Computed values

A Ga atom (with a share of the trapped electrons; neighbours O at 1.92, 1.94 and 1.96 Å; nearest metal In at 2.70 Å; 2.84 Å from the defect) at an O vacancy holding one H (charge -1; as H on metal; the missing O was bonded to 1 In and 2 Ga; nearest metals Ga at 1.8 Å, In at 2.4 Å, Ga at 2.8 Å, In at 3.4 Å and Ga at 3.5 Å) in In-Ga-Zn oxide (amorphous, 3:2:1 metal atomic ratio) was studied in LAK ΔSCF on r2SCAN geometries (remark: not checked against measurements; a learned potential made the glass; it may ionize in a larger cell; metals trap two of the electrons, and in HSE06 such forms are almost never as stable as charge +1; without the cell's charged background, about 0.2 eV higher per unit of positive charge), where its gallium 2p core-level binding energy minus its mean value in the film without defects equals -0.93 eV.

Within HSE06 ΔSCF on r2SCAN geometries, a defect pair of a Ga-for-In substitution and a Zr-for-In substitution in c-In2O3 (charge +1, on the In site with 6 O at 2.18 Å and the In site with 6 O at 2.13 to 2.23 Å, atom: Ga with 6 O at 2.02 to 2.11 Å, part of the defect) (remark: such values missed their lab check, which had only other elements) is found to have a Ga 2p core-level binding energy shift relative to substitutional Ga on the In site in charge state 0 of 0.33 eV.

A Ga atom (neighbours O at 1.80, 1.86, 1.86 and 1.98 Å; nearest metal Ga at 2.99 Å; 2.76 Å from the defect) at an O vacancy (charge +2; the missing O was bonded to 2 Ga and 1 Zn; nearest metals Zn at 1.9 Å, Ga at 2.5 Å, Ga at 2.8 Å, Ga at 2.8 Å and Ga at 3.2 Å) in amorphous Ga-Zn oxide (Ga:Zn = 2:1) was studied in r2SCAN ΔSCF (remark: not checked against measurements; a learned potential made the glass; without the cell's charged background, about 0.2 eV higher per unit of positive charge), where its gallium 2p core-level binding energy minus its mean value in the film without defects equals 0.37 eV.

A Ga atom (neighbours O at 1.89, 1.89, 1.91 and 1.99 Å; H at 1.86 Å; nearest metal In at 3.10 Å; 1.86 Å from the defect) at an O vacancy holding two H (charge +2; as one H on metal and a hydroxyl; the missing O was bonded to 3 In and 1 Ga; nearest metals Ga at 2.0 Å, In at 2.1 Å, In at 2.2 Å, In at 2.4 Å and In at 3.6 Å) in a-In-Ga-O (cation ratio In:Ga = 3:1) was studied in r2SCAN ΔSCF (remark: not checked against measurements; a learned potential made the glass; without the cell's charged background, about 0.2 eV higher per unit of positive charge), where its gallium 2p core-level binding energy minus its mean value in the film without defects equals 0.28 eV.

A Ga atom (neighbours O at 1.85, 1.89, 1.92, 2.03 and 2.30 Å; nearest metal Ga at 2.92 Å) in In-Ga-Zn oxide (amorphous, 1:2:1 metal atomic ratio) (non-defective cell, melt-quench realization 8) was studied in r2SCAN ΔSCF (remark: not checked against measurements; a learned potential made the glass), where its gallium 2p core-level binding energy minus its mean value in the film without defects equals 0.27 eV.

A Ga atom (bonded to 2 O at 1.78 to 2.12 Å and 2 N at 1.93 to 1.94 Å; 2.1 Å from the defect's centre; 0.6 Å into the GaN from the interface) at an N vacancy (charge +1; 0.6 Å into the GaN from the interface) in a stack of SiO2 on GaN(1-100) was studied in PBEsol ΔSCF on HSE06 geometries (remark: atoms' shifts narrowly missed their lab check; one small model of the interface; atoms move off their sites), where its Ga 2p core-level shift relative to the same atom in the defect-free structure equals 0.95 eV, its Ga 2p chemical shift due to initial-state effects, relative to the same atom in the defect-free system equals 0.92 eV and its final-state contribution to the Ga 2p core-level shift relative to the same atom without the defect equals 0.03 eV.

A Ga atom (neighbours O at 1.83, 1.83 and 1.88 Å; H at 1.52 Å; nearest metal Ga at 2.78 Å; 1.52 Å from the defect) at interstitial H (charge -1; as H on metal; nearest metals Ga at 1.5 Å, In at 2.3 Å, Ga at 2.3 Å, Ga at 3.5 Å and Ga at 3.5 Å) in a-In-Ga-O (cation ratio In:Ga = 1:5) was studied in r2SCAN ΔSCF (remark: not checked against measurements; a learned potential made the glass; usually not the lowest form at this charge; includes a lasting rearrangement of the glass; without the cell's charged background, about 0.2 eV higher per unit of positive charge), where its gallium 2p core-level binding energy minus its mean value in the film without defects equals 0.07 eV.

A Ga atom (with a share of the trapped electrons; neighbours O at 1.87, 1.90 and 1.93 Å; nearest metal Ga at 2.71 Å; 1.58 Å from the defect) at an O vacancy (charge 0; the missing O was bonded to 2 Ga and 1 Zn; nearest metals Ga at 1.2 Å, Ga at 1.6 Å, Zn at 2.1 Å, Zn at 2.8 Å and Ga at 3.2 Å) in a-Ga-Zn-O (cation ratio Ga:Zn = 1:1) was studied in r2SCAN ΔSCF (remark: not checked against measurements; a learned potential made the glass), where its gallium 2p core-level binding energy minus its mean value in the film without defects equals -0.19 eV.

Within r2SCAN ΔSCF, a Ga atom (neighbours O at 1.92, 1.94, 1.97, 2.00, 2.03 and 2.26 Å; nearest metal Ga at 2.74 Å) in In-Ga-Zn oxide (amorphous, 1:4:1 metal atomic ratio) (non-defective cell, melt-quench realization 8) (remark: not checked against measurements; a learned potential made the glass) is found to have a gallium 2p core-level binding energy minus its mean value in the film without defects of -0.10 eV.

A Ga atom (bonded to 4 N at 1.92 to 1.95 Å; 3.8 Å from the defect's centre; 6.2 Å into the GaN from the interface at the Ga face (0001) of GaN) at interstitial H (charge -1; 2.9 Å into the GaN from the interface at the Ga face (0001) of GaN) in a stack of pseudomorphic Al0.25Ga0.75N on GaN(0001) was studied in HSE06 ΔSCF (remark: atoms' shifts narrowly missed their lab check; one small model of the interface; the alloy is an ordered stand-in), where its Ga 2p core-level shift relative to the same atom in the defect-free structure equals -0.46 eV.

Within r2SCAN ΔSCF on HSE06 geometries, a Ga atom (bonded to 3 N at 1.91 to 1.93 Å and 1 F at 1.91 Å; bonded to the added F; 1.1 Å into the GaN from the interface at the Ga face (0001) of GaN) at an O vacancy with added 2 F (charge 0; 0.7 Å into the amorphous Al2O3 from the interface at the Ga face (0001) of GaN) in a stack of Al2O3 on GaN(0001) (remark: atoms' shifts narrowly missed their lab check; one small model of the interface; the glass has partly ordered) is found to have a Ga 2p core-level shift relative to the same atom in the defect-free structure of 0.49 eV.

Within r2SCAN ΔSCF, a Ga atom (with a share of the trapped electrons; neighbours O at 1.84 and 2.07 Å; nearest metal In at 2.75 Å; 0.8 Å from the defect) at an O vacancy with one H 2.7 Å away (charge -1; as H on metal; the missing O was bonded to 1 In and 2 Ga; the metals nearest to the vacant site are Ga at 0.8 Å, In at 2.3 Å, Ga at 2.8 Å, Ga at 3.2 Å and Ga at 3.5 Å) in a-In-Ga-O (cation ratio In:Ga = 1:2) (remark: not checked against measurements; a learned potential made the glass; metals trap two of the electrons, and in HSE06 such forms are almost never as stable as charge +1; without the cell's charged background, about 0.2 eV higher per unit of positive charge) is found to have a gallium 2p core-level binding energy minus its mean value in the film without defects of -0.25 eV.

A Ga atom (bonded to 4 O at 1.80 to 1.92 Å; 4.8 Å from the defect's centre; 3.7 Å into the amorphous InGaZnO4 from the interface) at an O vacancy with added N (charge +5; 0.5 Å into the amorphous InGaZnO4 from the interface) in a stack of amorphous SiO2 on amorphous InGaZnO4 was studied in HSE06 ΔSCF (remark: atoms' shifts narrowly missed their lab check; one small model of the interface; includes a wider rearrangement of the stack; an unsure alignment; atoms move off their sites; the passivant doesn't stay bonded at the defect), where its Ga 2p core-level shift relative to the same atom in the defect-free structure equals 0.63 eV.

A Ga atom (bonded to 4 N at 1.84 to 1.97 Å; 1.8 Å from the defect's centre; 1.5 Å into the Al0.25Ga0.75N from the interface at the N face (000-1) of Al0.25Ga0.75N) at an N dangling bond (backed by three Ga) (charge -1; 1.0 Å into the Al0.25Ga0.75N from the interface at the N face (000-1) of Al0.25Ga0.75N) in a stack of Si3N4 on polar-face Al0.25Ga0.75N was studied in HSE06 ΔSCF (remark: atoms' shifts narrowly missed their lab check; one small model of the interface), where its Ga 2p binding energy shift referenced to the average in the interior of defect-free Al0.25Ga0.75N equals -0.57 eV.

Within HSE06 ΔSCF on r2SCAN geometries, a defect pair of an As-for-N substitution and a Be-for-Ga substitution in hexagonal GaN (charge -1, atom: Ga with 3 N at 1.94 to 1.95 Å and 1 As at 2.26 Å, 2.3 Å from the defect) (remark: such values missed their lab check, which had only other elements) is found to have an E_B(Ga 2p) − E_B(Ga 2p, perfect crystal) of -0.65 eV.

The Ni interstitial in zinc-blende GaAs in F-43m (charge 0, atom: Ga with 1 Ni at 2.42 Å and 4 As at 2.44 to 2.52 Å, 2.4 Å from the defect) was studied in r2SCAN ΔSCF (remark: such values missed their lab check, which had only other elements; one k-point can split like atoms by about 0.3 eV), where its E_B(Ga 2p) − E_B(Ga 2p, perfect crystal) equals -0.14 eV, its initial-state contribution to the Ga 2p core-level shift relative to the perfect crystal equals -0.07 eV and its screening contribution to the Ga 2p binding-energy shift with respect to the pristine crystal equals -0.07 eV.